Crystal  Symmetry  System  Theory  Remark  Result
tetragonal BaTiO3  P4mm  Pt on Ba's site  r²SCAN with HSE06 band edges  the perfect host is probably unstable at 0 K; such peaks were too low in GaN  vertical emission energy for radiative electron capture by the +1 state 0.92 eV
Ga₃AlP₄  P-43m  Ta in an interstitial position, ordered alloy  r²SCAN with HSE06 band edges  a lower state may be missing; such peaks were too low in GaN  vertical emission energy for radiative electron capture by the +2 state 1.15 eV
MgZn3Se4  P-43m  Ir on Zn's site, an ordered alloy  r²SCAN with HSE06 band edges  such peaks were too low in GaN  vertical emission energy for radiative electron capture by the +1 state 1.36 eV
Al₈SbAs₇  F-43m  Co substitutional on Al, ordered alloy, 16e Wyckoff site, mixed As3Sb1 coordination shell, average bond length 2.49 Å  r²SCAN with HSE06 band edges  such peaks were too low in GaN; this method missed its lab check on levels  vertical emission energy for radiative electron capture by the 0 state 0.74 eV
InAl3As4  P-43m  Co on Al's site, an ordered alloy  r²SCAN with HSE06 band edges  such peaks were too low in GaN; this method missed its lab check on levels  vertical emission energy for radiative electron capture by the 0 state 1.40 eV
InAlP₂  P-4m2  Ni substitutional on In  r²SCAN with HSE06 band edges  such peaks were too low in GaN; this method missed its lab check on levels  vertical emission energy for radiative electron capture by the 0 state 1.27 eV
Mg₃CdTe₄  P-43m  Cu substitutional on Cd, ordered alloy  r²SCAN+rVV10 with HSE06 band edges  such peaks were too low in GaN; this method missed its lab check on levels  vertical emission energy for radiative electron capture by the 0 state 1.64 eV
InAl₃P₄  P-43m  Mo substitutional on In, ordered alloy  r²SCAN with HSE06 band edges  such peaks were too low in GaN  peak photon energy emitted if hole capture by the 0 charge state is radiative 1.29 eV